Q: What does r2SCAN+rVV10 give for the band of the Si-O stretch of OH bonded to Si (mixed with the bend of OH bonded to Si; motion of the slab's own bonds; the higher in wavenumber of 2 such; one mode per cell) at the reacting site after the step O-Hf(C5H5)(NMe2)2* → O-HfH(C5H5)(NMe2)* + MeN=CH2 (earlier: HfCp(NMe2)3 binds at O-H and loses NMe2 as HNMe2) on Q³ α-cristobalite SiO2(101) surface (4.9 SiOH nm⁻²) (1.6 nm² cell) (remark: not checked against measurements; the product may have lower forms)?
A: The I_IR per cell (E ⊥ surface) is 5.7 km/mol.